{"compound": "ReVTa2", "space_group": "Fm-3m", "system": "spin polarisation off", "method": "r2SCAN meta-GGA", "modulus of rigidity (G) [GPa]": 79, "Young's modulus [GPa]": 215}
{"compound": "InZrAg2", "space_group": "Fm-3m", "method": "r2SCAN meta-GGA", "modulus of rigidity (G) [GPa]": 28, "Young's modulus [GPa]": 79}
{"compound": "CuWTa7Hf", "space_group": "P4/nmm", "method": "r2SCAN meta-GGA", "modulus of rigidity (G) [GPa]": 60, "Young's modulus [GPa]": 163}
{"compound": "Ti3B4", "space_group": "Immm", "method": "DFT (PBE)", "modulus of rigidity (G) [GPa]": 215, "Young's modulus [GPa]": 489}